DFT results

rev-vdW-DF2 run on RhF₃(ads) on RhAl(110) with Al/Rh termination (remark: some starts fell apart, so it may be short-lived) finished: adsorption zero-point energy difference, adsorbed minus free state = 0.04 eV, sum of net atomic Bader charges over the adsorbate = -1.38 e, adsorbate-induced work function change, one adsorbate per 1.01 nm² = 1.13 eV, top harmonic vibrational frequency of the adsorbed species = 585 cm^-1
rev-vdW-DF2 run on c-C(CHCH₂)CHCHCHCHCH/Ru(101̄1) finished: adsorption zero-point energy difference, adsorbed minus free state = -0.07 eV, sum of net atomic Bader charges over the adsorbate = -0.68 e, adsorbate-induced work function change, one adsorbate per 0.93 nm² = -1.12 eV, top harmonic vibrational frequency of the adsorbed species = 3088 cm^-1
rev-vdW-DF2 run on SiCl₂F₂(ads) on CoSi(100) with Co/Si termination (remark: an adsorbed state has a lower form, perhaps behind a barrier) finished: adsorption zero-point energy difference, adsorbed minus free state = 0.02 eV, sum of net atomic Bader charges over the adsorbate = -0.03 e, adsorbate-induced work function change, one adsorbate per 1.17 nm² = -0.24 eV, top harmonic vibrational frequency of the adsorbed species = 949 cm^-1
rev-vdW-DF2 run on CH₂CCHC(CH₂)OH on Mo(111) finished: adsorption zero-point energy difference, adsorbed minus free state = -0.06 eV, sum of net atomic Bader charges over the adsorbate = -1.36 e, adsorbate-induced work function change, one adsorbate per 1.2 nm² = -0.25 eV, top harmonic vibrational frequency of the adsorbed species = 3015 cm^-1
rev-vdW-DF2 run on Co(iPr-amd)2 adsorbed on Si-terminated CoSi2(111), iPr-amd: N,N'-diisopropylacetamidinate finished: adsorption zero-point energy difference, adsorbed minus free state = 0.07 eV, sum of net atomic Bader charges over the adsorbate = -0.81 e, adsorbate-induced work function change, one adsorbate per 1.49 nm² = -1.70 eV, top harmonic vibrational frequency of the adsorbed species = 3067 cm^-1
rev-vdW-DF2 run on CH₃CH(CH₃)NH₂–NiSi(010) adsorption system (nickel/silicon surface termination, Miller indices in the b < a < c setting) finished: adsorption zero-point energy difference, adsorbed minus free state = 0.06 eV, sum of net atomic Bader charges over the adsorbate = -0.06 e, adsorbate-induced work function change, one adsorbate per 1.16 nm² = -1.04 eV, top harmonic vibrational frequency of the adsorbed species = 3255 cm^-1
rev-vdW-DF2 run on adsorbed CH₂CHCCH on β-phase Mo₂N(001) with a mixed Mo–N termination (remark: the program warned about an electronic state) finished: adsorption zero-point energy difference, adsorbed minus free state = 0.01 eV, sum of net atomic Bader charges over the adsorbate = -1.29 e, adsorbate-induced work function change, one adsorbate per 1.08 nm² = -0.04 eV, top harmonic vibrational frequency of the adsorbed species = 3055 cm^-1
rev-vdW-DF2 run on Ta((CH3)3CN)(N(CH3)2)3 adsorbed on Al-terminated Al3Ta(110) finished: adsorption zero-point energy difference, adsorbed minus free state = 0.12 eV, sum of net atomic Bader charges over the adsorbate = -1.50 e, adsorbate-induced work function change, one adsorbate per 1.86 nm² = -0.76 eV, top harmonic vibrational frequency of the adsorbed species = 3071 cm^-1
rev-vdW-DF2 run on CH₃CH₂CH₂CH₃ adsorbed on the Al-terminated Al₃Ti(110) surface finished: adsorption zero-point energy difference, adsorbed minus free state = 0 eV, sum of net atomic Bader charges over the adsorbate = -0.08 e, adsorbate-induced work function change, one adsorbate per 1.4 nm² = -0.10 eV, top harmonic vibrational frequency of the adsorbed species = 2998 cm^-1
rev-vdW-DF2 run on N2H4 adsorbed on Rh(111) finished: adsorption zero-point energy difference, adsorbed minus free state = 0.08 eV, sum of net atomic Bader charges over the adsorbate = 0.26 e, adsorbate-induced work function change, one adsorbate per 1.01 nm² = -1.51 eV, top harmonic vibrational frequency of the adsorbed species = 3384 cm^-1
rev-vdW-DF2 run on AlH₂(CH₃)(ads) on IrAl(110) with Al/Ir termination (remark: a bond is so stretched that an adsorbate may be little more than its pieces) finished: adsorption zero-point energy difference, adsorbed minus free state = 0.07 eV, sum of net atomic Bader charges over the adsorbate = 0.93 e, adsorbate-induced work function change, one adsorbate per 1.02 nm² = -0.59 eV, top harmonic vibrational frequency of the adsorbed species = 3028 cm^-1
rev-vdW-DF2 run on adsorbed SiBr₃N(CH₃)₂ on Si-terminated C54-TiSi₂(111) finished: adsorption zero-point energy difference, adsorbed minus free state = 0.02 eV, sum of net atomic Bader charges over the adsorbate = -0.01 e, adsorbate-induced work function change, one adsorbate per 1.36 nm² = -0.31 eV, top harmonic vibrational frequency of the adsorbed species = 3029 cm^-1
rev-vdW-DF2 run on cyclo-[CH₂CH₂CH₂CH₂CHCH] on Si-terminated Mo₃Si(110) finished: adsorption zero-point energy difference, adsorbed minus free state = 0.01 eV, sum of net atomic Bader charges over the adsorbate = 0.00 e, adsorbate-induced work function change, one adsorbate per 1.35 nm² = -0.48 eV, top harmonic vibrational frequency of the adsorbed species = 3064 cm^-1
rev-vdW-DF2 run on OCHNCO on Cu(111) finished: adsorption zero-point energy difference, adsorbed minus free state = 0 eV, sum of net atomic Bader charges over the adsorbate = -0.77 e, adsorbate-induced work function change, one adsorbate per 0.9 nm² = 0.13 eV, top harmonic vibrational frequency of the adsorbed species = 2974 cm^-1
rev-vdW-DF2 run on SiH3N(CH3)2 adsorbed on Si-terminated ZrSi2(021) (axes c < a < b) finished: adsorption zero-point energy difference, adsorbed minus free state = 0.01 eV, sum of net atomic Bader charges over the adsorbate = -0.69 e, adsorbate-induced work function change, one adsorbate per 0.92 nm² = -1.02 eV, top harmonic vibrational frequency of the adsorbed species = 3023 cm^-1
rev-vdW-DF2 run on Al(CH₃CH(CH₂)CH₃)2Cl/Al₃Sc(111) (Al/Sc termination) finished: adsorption zero-point energy difference, adsorbed minus free state = -0.02 eV, sum of net atomic Bader charges over the adsorbate = -0.53 e, adsorbate-induced work function change, one adsorbate per 2.03 nm² = -0.11 eV, top harmonic vibrational frequency of the adsorbed species = 3006 cm^-1
rev-vdW-DF2 run on SiCl₂ on Ni(111) finished: adsorption zero-point energy difference, adsorbed minus free state = 0.04 eV, sum of net atomic Bader charges over the adsorbate = 0.21 e, adsorbate-induced work function change, one adsorbate per 0.85 nm² = 0.05 eV, top harmonic vibrational frequency of the adsorbed species = 554 cm^-1
rev-vdW-DF2 run on CH₂CCHCCH adsorbate on the aluminum-terminated (001) face of θ-CuAl₂ finished: adsorption zero-point energy difference, adsorbed minus free state = 0.06 eV, sum of net atomic Bader charges over the adsorbate = -2.98 e, adsorbate-induced work function change, one adsorbate per 1.46 nm² = 0.07 eV, top harmonic vibrational frequency of the adsorbed species = 3031 cm^-1
rev-vdW-DF2 run on N₂ adsorbed on the Si-terminated NbSi₂(101̄2) surface finished: adsorption zero-point energy difference, adsorbed minus free state = 0.05 eV, sum of net atomic Bader charges over the adsorbate = -0.27 e, adsorbate-induced work function change, one adsorbate per 1.53 nm² = -0.02 eV, top harmonic vibrational frequency of the adsorbed species = 2144 cm^-1
rev-vdW-DF2 run on Al(acac)(CH3)2 adsorbed on Al-terminated RuAl(100), acac: acetylacetonate finished: adsorption zero-point energy difference, adsorbed minus free state = -0.02 eV, sum of net atomic Bader charges over the adsorbate = -1.83 e, adsorbate-induced work function change, one adsorbate per 1.61 nm² = 0.15 eV, top harmonic vibrational frequency of the adsorbed species = 3050 cm^-1
rev-vdW-DF2 run on HN(CH₃)₂ bound to the Si-terminated (210) face of HfSi (unit cell with b < c < a) finished: adsorption zero-point energy difference, adsorbed minus free state = 0.07 eV, sum of net atomic Bader charges over the adsorbate = -0.01 e, adsorbate-induced work function change, one adsorbate per 1.07 nm² = -0.82 eV, top harmonic vibrational frequency of the adsorbed species = 3307 cm^-1
rev-vdW-DF2 run on AlF₃(ads) on CoAl(110) with Al/Co termination finished: adsorption zero-point energy difference, adsorbed minus free state = 0.02 eV, sum of net atomic Bader charges over the adsorbate = -0.40 e, adsorbate-induced work function change, one adsorbate per 0.91 nm² = 0.78 eV, top harmonic vibrational frequency of the adsorbed species = 827 cm^-1
rev-vdW-DF2 run on AlHF₂ on Ir(111) (remark: a bond is so stretched that an adsorbate may be little more than its pieces) finished: adsorption zero-point energy difference, adsorbed minus free state = 0.04 eV, sum of net atomic Bader charges over the adsorbate = 0.51 e, adsorbate-induced work function change, one adsorbate per 1.03 nm² = 0.52 eV, top harmonic vibrational frequency of the adsorbed species = 2018 cm^-1
rev-vdW-DF2 run on CH4 adsorbed on Si-terminated IrSi(011) (axes b < a < c) finished: adsorption zero-point energy difference, adsorbed minus free state = 0.02 eV, sum of net atomic Bader charges over the adsorbate = -0.02 e, adsorbate-induced work function change, one adsorbate per 1.57 nm² = -0.03 eV, top harmonic vibrational frequency of the adsorbed species = 3050 cm^-1
rev-vdW-DF2 run on SiBr3Cl adsorbed on Si-terminated tetragonal MoSi2(112) finished: adsorption zero-point energy difference, adsorbed minus free state = 0.02 eV, sum of net atomic Bader charges over the adsorbate = -0.02 e, adsorbate-induced work function change, one adsorbate per 1.24 nm² = -0.15 eV, top harmonic vibrational frequency of the adsorbed species = 560 cm^-1
rev-vdW-DF2 run on SiCl₃N(CH₃)₂ adsorbed on the Si-terminated Mo₅Si₃(110) surface finished: adsorption zero-point energy difference, adsorbed minus free state = 0.02 eV, sum of net atomic Bader charges over the adsorbate = -0.02 e, adsorbate-induced work function change, one adsorbate per 1.01 nm² = -0.25 eV, top harmonic vibrational frequency of the adsorbed species = 3031 cm^-1
rev-vdW-DF2 run on Ni(CO)4 adsorbed on Si-terminated NiSi2(111) finished: adsorption zero-point energy difference, adsorbed minus free state = 0.02 eV, sum of net atomic Bader charges over the adsorbate = -0.06 e, adsorbate-induced work function change, one adsorbate per 1.15 nm² = -0.11 eV, top harmonic vibrational frequency of the adsorbed species = 2095 cm^-1
rev-vdW-DF2 run on N₂ adspecies on the Si termination of tetragonal WSi₂(112) finished: adsorption zero-point energy difference, adsorbed minus free state = 0.02 eV, sum of net atomic Bader charges over the adsorbate = -0.04 e, adsorbate-induced work function change, one adsorbate per 1.24 nm² = 0.00 eV, top harmonic vibrational frequency of the adsorbed species = 2334 cm^-1
rev-vdW-DF2 run on RuH₂(PF₃)₄/RuSi(110) (CsCl-type, Ru/Si-terminated) finished: adsorption zero-point energy difference, adsorbed minus free state = -0.05 eV, sum of net atomic Bader charges over the adsorbate = -0.03 e, adsorbate-induced work function change, one adsorbate per 1.7 nm² = -0.53 eV, top harmonic vibrational frequency of the adsorbed species = 1346 cm^-1
rev-vdW-DF2 run on Rh(Me-amd)(CO)2 adsorbed on Si-terminated MnP-type RhSi(011) (axes b < a < c), Me-amd: N,N'-dimethylacetamidinate (remark: some starts fell apart, so it may be short-lived) finished: adsorption zero-point energy difference, adsorbed minus free state = 0.03 eV, sum of net atomic Bader charges over the adsorbate = -0.84 e, adsorbate-induced work function change, one adsorbate per 1.58 nm² = -0.54 eV, top harmonic vibrational frequency of the adsorbed species = 3077 cm^-1
rev-vdW-DF2 run on O2 adsorbed on Si/Ti-terminated Ti5Si3(0001) (remark: the program warned about an electronic state; some starts fell apart, so it may be short-lived) finished: adsorption zero-point energy difference, adsorbed minus free state = 0.05 eV, sum of net atomic Bader charges over the adsorbate = -1.30 e, adsorbate-induced work function change, one adsorbate per 1.44 nm² = 0.41 eV, top harmonic vibrational frequency of the adsorbed species = 815 cm^-1